Task: estimate the r2SCAN and r2SCAN+rVV10 result for ordered Ba<sub>0.8</sub>Ca<sub>0.2</sub>Te (space group R-3m, no. 166).
Answer: static dielectric constant ε<sub>0</sub> 11.3

Task: estimate the PBEsol+U result for IrLi<sub>4</sub>O<sub>5</sub> (space group P-1, no. 2).
Answer: static dielectric constant ε<sub>0</sub> 21.4

Task: estimate the r2SCAN+U+rVV10 and HSE06 result for iron diiodide (FeI<sub>2</sub>) (space group C2/m, no. 12).
Answer: static dielectric constant ε<sub>0</sub> 8.2

Task: estimate the r2SCAN and r2SCAN+rVV10 result for CH<sub>3</sub>N<sub>4</sub>NaO<sub>2</sub> (space group P2<sub>1</sub>/c, no. 14).
Answer: static dielectric constant ε<sub>0</sub> 4.1

Task: estimate the DFT-r2SCAN result for Ho2Zn(SO4)2(TeO3)2 (space group P-1).
Answer: static dielectric constant ε<sub>0</sub> 9.2

Task: estimate the DFT-r2SCAN result for ilmenite-type zinc metatitanate.
Answer: static dielectric constant ε<sub>0</sub> 24.5
When ZnTiO3 (R-3) is measured, the static permittivity is 19 (ilmenite, ceramic, microwave, 10 GHz).

Q: What does DFT-r2SCAN give for lithium chloride (LiCl) (space group P6<sub>3</sub>mc, no. 186)?
A: The static dielectric constant ε<sub>0</sub> is 4.5.
Measurements on LiCl (Fm-3m) find a static permittivity of 11 (single crystal, 293 K, at 1 MHz).

Task: estimate the r2SCAN and r2SCAN+rVV10 result for SnKAs (space group P6<sub>3</sub>mc, no. 186).
Answer: static dielectric constant ε<sub>0</sub> 11.1

Task: estimate the r2SCAN and r2SCAN+rVV10 result for AlNaK<sub>2</sub>As<sub>2</sub> (space group Ibam, no. 72).
Answer: static dielectric constant ε<sub>0</sub> 10.1

Q: What does r2SCAN+U and HSE06 give for FeMg<sub>2</sub>TeO<sub>6</sub> (space group P1, no. 1)?
A: The static dielectric constant ε<sub>0</sub> is 10.4.

Q: What does r2SCAN and r2SCAN+rVV10 give for Zn<sub>2</sub>CdTe<sub>3</sub> (space group Cc, no. 9)?
A: The static dielectric constant ε<sub>0</sub> is 10.5.

Task: estimate the r2SCAN and r2SCAN+rVV10 result for SnAgLa<sub>3</sub>Se<sub>7</sub> (space group P6<sub>3</sub>, no. 173).
Answer: static dielectric constant ε<sub>0</sub> 16.6